DFT results

* NbFe2AlC2 (P6_3/mmc, No. 194), (20-21) face, NM calculation: PBEsol specific surface energy 2.26 J/m^2